Simulation summary

1. α-AlF3(01-12) at its fivefold site, reaction Al(CH3COO)2* + F* → Al vacancy + AlF(CH3COO)2(g) at a top Al atom (originally bonded to 5 F), 1.92 nm² cell: ωB97M-V//r2SCAN+rVV10 (remark: not checked against measurements; a state may be metastable) etch product desorption energy 6.32 eV
2. β-ZrF$_4$(100) with one ZrF$_4$ adunit, reaction Zr(CH3CN)2* + 4 F* → ZrF4(CH3CN)2(g) at the added Zr atom (originally bonded to 6 F), 1.54 nm² surface cell: HSE06-D3(BJ)//r2SCAN+rVV10 (remark: not checked against measurements) etch product desorption energy 3.06 eV